{"compound": "In2GaAsPSb", "space_group": "#7", "system": "m/n superlattice, m = 2, n = 2", "method": "PET-OMat-S (machine-learned potential)", "bulk modulus [GPa]": 47}
{"compound": "platinic oxide", "system": "two-dimensional crystal, 2L, parallel orientation, O eclipsing O", "method": "SevenNet-0+D3(BJ) (machine-learned potential)", "binding energy of the two layers [J/m²]": 0.214}
{"compound": "VSSe", "system": "sheet, two layers, parallel, Se over S", "method": "PBE+D3(BJ)", "density of states within about 0.2 eV of the Fermi level [states/eV per atom]": 0.605, "spin polarisation near the Fermi level [%]": 0.00, "largest spin moment on one atom [μB]": 0.514}
{"compound": "Sb2SeTe2", "system": "two-dimensional crystal, bilayer, one layer rotated by 180°, Te directly above Sb", "method": "HSE06@PBE", "remark": "doubtful", "electron affinity [eV]": 4.69}
{"compound": "FeB-type TiSi", "space_group": "Pnma", "method": "PBE", "density of states within about 0.4 eV of the Fermi level [states/eV per atom]": 0.414}
{"compound": "CuAu-ordered GaInP2", "space_group": "P-4m2", "method": "PET-MAD-S 1.6 (machine-learned potential)", "formation energy [eV per atom]": -0.42}
{"compound": "Hf2S2TeSe", "space_group": "#156", "system": "m/n superlattice, m = 2, n = 2", "method": "rev-vdW-DF2", "volume [Å³ per atom]": 24.8}
{"compound": "PtSSe", "system": "two-dimensional crystal, bilayer, one layer rotated by 180°, Se directly above Se", "method": "LDA", "remark": "doubtful", "ionization potential [eV]": 6.04}
{"compound": "ordered GaSe0.5S0.5", "system": "two-dimensional crystal, parallel bilayer, S-on-Se stacking", "method": "PBEsol+D3", "remark": "doubtful", "ionization potential [eV]": 5.48}
{"compound": "HfNb2TiSi8", "space_group": "Amm2", "method": "LDA", "remark": "doubtful: it includes the strain energy of another functional's geometry", "formation energy [eV per atom]": -0.58}
{"compound": "Au2AlPbO4", "space_group": "#187", "system": "m/n superlattice, m = 2, n = 2", "method": "PBE", "density [g/cm³]": 10.15, "mean distance to the nearest neighbour [Å]": 2.077, "lattice constant a [Å]": 3.180, "lattice constant c [Å]": 25.85, "mean distance from Pb to its 6 nearest neighbours [Å]": 2.337, "mean distance from Al to its 6 nearest neighbours [Å]": 2.036}
{"compound": "ordered PtSe0.5Te0.5", "system": "two-dimensional crystal, bilayer, one layer rotated by 180°, Se directly above Te", "method": "LDA", "density of states within about 0.2 eV of the Fermi level [states/eV per atom]": 0.455}